DFT results

Ta-site Si at the (10-11) twin boundary in TaN (WC structure type), most stable solute configuration, Γ = 1/0.90 atoms/nm²
functional: DFT-r2SCAN
distance from the Si solute to the nearest N atom: 1.81 Å
Q_Bader(Si solute): 1.42 e
Hirshfeld-partitioned magnetic moment of solute Si: 0.00 μB
Voronoi volume of the Si solute: 11.6 Å3